At the r2SCAN+rVV10 level, vacancy-compensated Y-doped Hf0.5Zr0.5O2 in the antipolar Pbca structure, 12.5% Y on cation sites, 3.12% V_O on O sites (εxx = εyy = +2% referred to the polar phase's (001) plane, this phase's own lowest-energy orientation, one SQS realization, Hf14Zr14Y4O62) (remark: not checked against measurements) shows a pseudocubic lattice parameter, shortest axis of 4.998 Å, an intermediate pseudocubic lattice constant of 5.181 Å and a maximum pseudocubic lattice parameter of 5.360 Å.
According to r2SCAN, a nearest-neighbor P_In–P_In pair in indium monophosphide (net charge -2 e) has a Bader charge on a single In atom at 3.8 Å from the defect centre of 0.85 e, a Bader charge on a single In atom at 3.9 Å from the defect centre of 0.78 e, a Bader charge on a single P atom at 4.0 Å from the defect centre of -0.65 e, a Bader charge on a single P atom at 4.1 Å from the defect centre of -0.65 e, a mean QTAIM charge q(In) of 4 atoms 4.8 Å from the centre of the defect of 0.83 e and a Bader charge on a single P atom at 4.9 Å from the defect centre of -0.83 e.